Computed values

According to GGA-PBEsol, InBP2 (R3m) has a lowest optical phonon at the zone centre (negative if imaginary) of 81.84 cm⁻¹. According to MACE-MPA-0+D3(BJ) (machine-learned potential), InGaSe2 (P-3m1) has a lowest optical phonon at the zone centre (negative if imaginary) of 13.24 cm⁻¹. At the GGA-PBE level, NiPtGeSi (Pmn21) shows a lowest optical phonon at the zone centre (negative if imaginary) of 63.42 cm⁻¹. According to SevenNet-0 (machine-learned potential), In2GaSb3 (P3m1) has a lowest optical phonon at the zone centre (negative if imaginary) of 33.35 cm⁻¹. At the GGA-PBEsol level, TaW2C3 (P-6m2) shows a lowest optical phonon at the zone centre (negative if imaginary) of 127.6 cm⁻¹. According to PET-OMAD-S (machine-learned potential), Pt2GeSi (P21/m) has a lowest optical phonon at the zone centre (negative if imaginary) of 31.05 cm⁻¹. According to GGA-PBE, RuNiAl3 (I4mm) has a lowest optical phonon at the zone centre (negative if imaginary) of 149.8 cm⁻¹. According to SevenNet-0 (machine-learned potential), TiMoCo2Si2 (Pmn21) has a lowest optical phonon at the zone centre (negative if imaginary) of 104.0 cm⁻¹.